Calculated properties

Task: estimate the rev-vdW-DF2 result for SiHN(CH3)2 adsorbed on Si-terminated MnP-type RhSi(011) (axes b < a < c) (remark: this method missed its lab check).
Answer: formation energy (against CH4(g), NH3(g), SiH4(g) and H2(g)) -0.40 eV

Q: What does optB88-vdW//r2SCAN+rVV10 give for the reaction Hf(NMe2)4 → Hf(NMe2)3* + NMe2* (Hf(NMe2)4 = tetrakis(dimethylamido)hafnium) on W(110), with half a layer of O in threefold hollows (2×1) (1.13 nm² cell) (remark: not checked against measurements)?
A: The reaction energy (from the separated reactants to the adsorbed products) is -2.83 eV.

Q: What does r2SCAN+rVV10 give for the reaction O-H* + SnCl4 → O-SnCl3* + HCl on a-SiO2 with a surface OH coverage of 4.1 per nm² (lateral cell area: 1.45 nm²) (remark: not checked against measurements; one patch of a glass that a learned potential made; the slab has a lower form)?
A: The reaction energy (from the separated reactants to the adsorbed products) is -0.06 eV, the reaction energy (from the separated reactants to the separated products) is 0.31 eV and the desorption energy of the gaseous product is 0.36 eV.

Task: estimate the transition-state theory on HSE06-D3(BJ)//r2SCAN+rVV10 result for the reaction N-H* + RuCpEt(CO)2 → N-Ru(C5H5)(CO)2* + C2H6 (RuCpEt(CO)2 = dicarbonyl(cyclopentadienyl)(ethyl)ruthenium) on AlN(0001), with NH2 on three in four of the top Al atoms and NH3 on the rest (1.00 nm² cell, gas at 10 Pa) (remark: r2SCAN+rVV10 missed its lab check on sticking probabilities; a lower path may exist; the polar slab has an unscreened field; with estimated vibrations).
Answer: log10 of the rate constant of the reaction from the adsorbed state in s⁻¹ (250 °C) -13.9

Q: What does rev-vdW-DF2 give for the reaction Al(CH3)3* → Al(CH3)2* + CH3* on Al/Ni-terminated NiAl(110) precovered with 3.2 CH2CHCH2 per nm² (0.94 nm² cell) (remark: the saddle has no imaginary mode on a rigid slab)?
A: The Al-C distance in the transition state (breaking bond) is 2.87 Å, the net Bader charge on the adsorbate in the transition state is 0.21 e and the zero-point correction to the forward barrier is 0.03 eV.

Q: What does rev-vdW-DF2 give for Ir(CH2CHCH)(CO)3 adspecies on the Si-terminated (011) surface of IrSi (cell axes b < a < c) (remark: some starts fell apart, so it may be short-lived)?
A: The shortest bond from adsorbate Ir to surface Ir is 2.80 Å, the shortest bond from adsorbate C to surface Si is 2.00 Å, the shortest bond from adsorbate C to surface Ir is 1.97 Å, the longest Ir-C bond length within the adsorbate is 2.30 Å, the longest C-C bond length within the adsorbate is 1.45 Å and the longest C-O bond length within the adsorbate is 1.19 Å.

Task: estimate the DFT-HSE06 result for oxygen vacancy (V_O) close to the interface between amorphous SiO2 and amorphous InGaZnO4 (interface 2, depth 5.3 Å into a-InGaZnO4, CN(In) = 2, CN(Zn) = 2) (remark: one site in one model; one charge is only metastable; the glass itself may hold the carrier; not converged with the cell's size; a lower structure may be missing; this method missed its lab check; includes rebonding).
Answer: mass-weighted displacement ΔQ between the charge states (+2/0) 22.2 amu^½ Å

Q: What does DFT-PBEsol give for polar orthorhombic (Pca21) Hf0.5Zr0.5O2 with Cd on 9.38% of the cation sites and compensating vacancies on 4.69% of the O sites (stress-free, one quasi-random Zr15Hf14Cd3O61 cell, single domain, axis 1 the long one and 3 along the polarization as counted from fluorite) (remark: not checked against measurements; the polar phase is strongly distorted; a more distorted form of the stress-free polar phase is lower)?
A: The elastic constant C11 is 294 GPa, the elastic constant C22 is 365 GPa, the elastic constant C33 is 365 GPa, the elastic constant C23 is 128 GPa, the elastic constant C13 is 109 GPa and the elastic constant C12 is 123 GPa.

Q: What does ωB97X-D3(BJ) give for gaseous GaMe2(SiMe3) (name: dimethyl(trimethylsilyl)gallium)?
A: The Hirshfeld charge on the Ga atom is 0.40 e, the Hirshfeld charge on each methyl ligand is -0.18 e and the Hirshfeld charge on the trimethylsilyl ligand is -0.05 e.

Q: What does TASK give for interstitial H near the a-Al2O3/a-In3GaZn2O8 interface (amorphous Al2O3 layer, 0.5 Å away from interface 2, bonded to 1 oxygen when the charge is +1, and to 1 indium and 1 zinc when it is -1) (remark: one site in one model; its depth differs with its charge; the same calculation in HSE06 missed its lab check)?
A: The effective correlation energy U (charge 0) is -4.53 eV.

Task: estimate the HISS result for the O_i defect in monoclinic hafnia (#14) (net magnetization 0 μB (q = +2), 1 μB (q = +1)) (remark: a lower electronic state was found; the host also self-traps holes; such values missed their lab check).
Answer: vertical photoionization energy (hole release from charge +2) 5.99 eV

Task: estimate the r2SCAN + Kubo-Greenwood on PBEsol geometries result for random vacancies on the Si sublattice of orthorhombic dinickel silicide (Ni2Si) (#62) (c = 3.1/100 per lattice site, or 9% relative to Si sites only, static ions, directional average) (remark: not checked against measurements; the extrapolation to zero broadening is over 20% unsure).
Answer: residual resistivity 61.4 μΩ cm and residual resistivity per defect concentration 20 μΩ cm per % of sites

Q: What does HSE06-D3(BJ)//r2SCAN+rVV10 give for the reaction O-H* + O-ZnEt* → (O)2Zn* + C2H6 (later ligand exchange; following O-H* + ZnEt2 → O-ZnEt* + C2H6; the grafted Zn is bonded to one O and one OH of the surface) on hydroxylated bixbyite In2O3(111), OH_br density = 3.4 nm⁻² (br = bridging) (1.78 nm² slab cell) (remark: r2SCAN+rVV10 missed its lab check on barriers; may be largely strain; the saddle covers only part of the step)?
A: The activation barrier is 1.66 eV and the reverse barrier (from the adsorbed products) is 0.53 eV.

Q: What does RPBE//rev-vdW-DF2 give for *Ti(N(CH3)2)2Cl2 + *AlI2 → *Ti(N(CH3)2)2Cl + *AlClI2 on γ-TiAl(110) (Al-terminated) (remark: a lower minimum lies just before the saddle)?
A: The activation barrier from the separately adsorbed reactants is 0.47 eV.

Q: What does r2SCAN-D4//ωB97X-D3(BJ) give for the gas-phase dissociative electron attachment e⁻ + CF2=CFCH=CH2 → C2F3⁻ + C2H3 (parent molecule: 1,1,2-trifluoro-1,3-butadiene) (remark: not checked against measurements)?
A: The thermochemical threshold energy at 0 K is 2.96 eV.

Q: What does DFT-r2SCAN give for Ni solute atom at the [0001]-tilt Σ7 (21-30) symmetric GB in hexagonal close-packed Ru (0.61 nm² per solute atom) (remark: only its sign was checked against measurements; the host has moments that may be an artifact)?
A: The Rice-Wang change in the work of separation per solute atom (negative if embrittling) (solute at its most stable site on either fracture surface) is -0.29 eV and the change in the work of separation per area (solute at its most stable site on either fracture surface) is -0.08 J/m².